Computed values

LDA gives a neutral Vac_Pb center in hexagonal Pb3Y5 (P63/mcm) (32-atom cell) an average DOS within approximately ±0.4 eV of the Fermi level of 0.818 states/eV per atom. r2SCAN+rVV10 predicts that a neutral H_i center in Zr2CS MAX phase (P63/mmc) (32-atom cell) has an average DOS within approximately ±0.4 eV of the Fermi level of 0.232 states/eV per atom. MS2 gives trigonal ZrGeS3Se (P3m1) an average DOS within approximately ±0.4 eV of the Fermi level of 0.091 states/eV per atom. PBE predicts that a Hf_Zr center in cubic ZnNi4Zr (F-43m) (1 in 4) has an average DOS within approximately ±0.4 eV of the Fermi level of 0.682 states/eV per atom. Experimentally, FeNi3 (Cu3Au type, Pm-3m) has an ordered moment of 2.97 μB (for Fe, ordered, neutron diffraction). r²SCAN gives tetragonal FeNi3 (I4/mmm) an average DOS within approximately ±0.4 eV of the Fermi level of 0.767 states/eV per atom, a DOS spin polarization near EF of -63.39 % and a largest local spin magnetic moment μ_spin of 3.148 Bohr magnetons. PBEsol gives a neutral Vac_Ni center in cubic NiMoSi (F-43m) (24-atom cell) an average DOS within approximately ±0.4 eV of the Fermi level of 0.934 states/eV per atom, a DOS spin polarization near EF of 7.48 % and a largest local spin magnetic moment μ_spin of 0.270 Bohr magnetons. rSCAN gives CrB4 (Immm) an average DOS within approximately ±0.4 eV of the Fermi level of 0.121 states/eV per atom. LDA gives a neutral N_i center in monoclinic ZrHf5N6 (P2/m) (24-atom cell) an average DOS within approximately ±0.4 eV of the Fermi level of 0.244 states/eV per atom. r2SCAN+D4 gives B substituting for N in Sr2N (R-3m) (25% B) an average DOS within approximately ±0.4 eV of the Fermi level of 0.633 states/eV per atom. LAK predicts that a neutral N_i center in cubic Ag2Na (Fd-3m) (24-atom cell) has an average DOS within approximately ±0.4 eV of the Fermi level of 0.260 states/eV per atom. LDA gives trigonal Al2Hf4CN (P-3m1) an average DOS within approximately ±0.4 eV of the Fermi level of 0.340 states/eV per atom. WC gives cubic MoIn (Pm-3m) an average DOS within approximately ±0.4 eV of the Fermi level of 1.180 states/eV per atom, a polarization-averaged intraband plasma energy of 6.055 eV and a ρ × λ (directional average) of 7.320 10⁻¹⁶ Ω m². PBE gives a neutral Vac_W center in trigonal WNb2CN2 (P3m1) (24-atom cell) an average DOS within approximately ±0.4 eV of the Fermi level of 0.373 states/eV per atom. PW91 predicts that Ag has an average DOS within approximately ±0.4 eV of the Fermi level of 0.276 states/eV per atom. WC gives monoclinic ordered TiGe0.5Si1.5 (P2/c) an average DOS within approximately ±0.4 eV of the Fermi level of 0.356 states/eV per atom. PBE predicts that a Cl_P center (site 2 of 2) in hexagonal Fe2P (1 in 9) has an average DOS within approximately ±0.4 eV of the Fermi level of 0.855 states/eV per atom, a DOS spin polarization near EF of -48.60 %, a net spin magnetisation per cell of 24.82 Bohr magnetons and a largest local spin magnetic moment μ_spin of 2.239 Bohr magnetons.